First-principles data

| formula | symmetry | case | method | remark | result |
|---|---|---|---|---|---|
| V4O2H7F | P1 | - | vdW-DF2 | doubtful: it includes the strain energy of another functional's geometry | ΔH$_{f}$ -0.79 eV per atom |
| tetragonal In$_{2}$AgNaTe$_{4}$ | I$\bar{4}$2m | (100) surface plane, 9.6 Å thick film | HSE06 | - | electron affinity 4.01 eV |
| orthorhombic Au$_{3}$LaSr | Cmcm | (001) surface plane, 6.9 Å thick film | r2SCAN | - | E$_{surf}$ 0.90 J/m2 |
| tetragonal Sn$_{2}$Cu$_{3}$Ag$_{3}$ | P4mm | - | r2SCAN | - | density of states within about 0.4 eV of the Fermi energy 0.267 states/eV per atom |
| BaSO4 | Pnma | (001) surface, 10.7 Å film | PBEsol+D3(BJ) | - | electron affinity 1.31 eV |
| Ca2MnI6 | P-31m | - | rVV10 | doubtful | electron band mass 2.45 m₀ |
| monoclinic ZnN$_{6}$ | C2 | - | PET-OMat-S (machine-learned potential) | - | compression modulus 15 GPa |
| NbWAl10 | P312 | Si substituting for Al (site 2 of 5), 1 in 40 | PET-OMat-S (machine-learned potential) | - | substitutional energy 0.50 eV |
| wurtzite CdTe | P63mc | neutral Te-on-Cd antisite, 36-atom cell, Te-rich | r2SCAN | - | defect formation energy 1.51 eV |
| Y3Sc2 | - | (001) film, about 8 Å thick ({11-21} on the underlying hexagonal axes) | HSE06 | - | computed energy gap 0.00 eV |
| tetragonal ZrPS | P4/nmm | (100) surface plane, 5.3 Å thick film | r2SCAN | - | E$_{surf}$ 1.19 J/m2 |
| tetragonal Pd$_{4}$MnTi$_{3}$ | P4/mmm | - | PBEsol+DMFT | - | largest long-lived d-shell local moment in the paramagnetic state 0.291 μ_B; largest equal-time local magnetic moment of any d shell 1.887 μ_B; m*/m$_{band}$ 1.184 |
| orthorhombic W$_{2}$B$_{3}$ | Imm2 | point defect Vac$_\text{W}^{0}$ (8-fold site), supercell of 25 atoms, under boron-rich conditions | r2SCAN+SOC | - | defect formation energy 2.74 eV |
| Sr2ZrPbO6 | R3 | - | PBEsol | - | V/N 14.2 Å³ per atom |
| monoclinic ZnCu$_{3}$ | C2/m | point defect Cu$_\text{Zn}^{0}$, supercell of 32 atoms, under zinc-rich conditions | PBEsol | - | defect formation energy 0.42 eV |
| RuPt2O6 | P-31m | - | LDA | - | net spin moment 0.19 μB per atom |